Calculations on the (110) surface of InAu2Sb (P4/mmm) (8.4 Å film) with HISS (remark: doubtful: it includes the strain energy of another functional's geometry) yield a specific surface energy of 0.36 J m-2.